Computed values

Within PBEsol, SrY₂Se₂S₂ (P2) ((2,2) superlattice) is found to have a volume per atom of 27.8 A^3/atom.
ordered TiSi₀.₅Ge₀.₅ (Pmc2₁) ((1,1) superlattice) was studied in MACE-MPA-0 (machine-learned potential), where its volume per atom equals 15.4 A^3/atom.
Within PBEsol, Sr₂Cu₂AlGaN₂ (P2₁/m) ((2,2) superlattice) is found to have a volume per atom of 16.9 A^3/atom.
TiSiO₄ (I4₁/amd) was studied in PBEsol, where its volume per atom equals 9.7 A^3/atom.
Within r²SCAN, HfTiGe (P4/nbm) ((2,2) superlattice) is found to have a volume per atom of 17.7 A^3/atom.
Within PBEsol, Sc₄As₂BiSb (R3̄m) ((1,1) superlattice) is found to have a volume per atom of 22.5 A^3/atom.
Au₂InSn (P6̄m2) ((1,1) superlattice) was studied in HSE06, where its volume per atom equals 22.5 A^3/atom.
Within PET-OMat-S (machine-learned potential), LaYMgAl (P4mm) is found to have a volume per atom of 27.3 A^3/atom.
Within vdW-DF3-opt1, NbSeS (R3m) ((2,2) superlattice) is found to have a volume per atom of 20.1 A^3/atom.
Within HSE06, CaMgZn2O2S2 (P3m1) (1 + 1 superlattice) is found to have a volume per atom of 16.2 A^3/atom.
La₂C₂N₄BrCl (P1̄) ((2,2) superlattice) was studied in SevenNet-0 (machine-learned potential), where its volume per atom equals 16.8 A^3/atom.
Within TM, CdGeN₂ (I4̄2d) is found to have a volume per atom of 13.1 A^3/atom.